DFT-r2SCAN run on cubic Zr-Ru-Rh-Ga compound ZrRuRhGa (F-43m, cubic) finished: electronic density of states near the Fermi level (within about 0.2 eV) = 0.086 states/eV per atom, direction-averaged Drude plasma frequency = 1.523 eV, mean ρ0 × λ over crystal directions = 94.48 10⁻¹⁶ Ω m²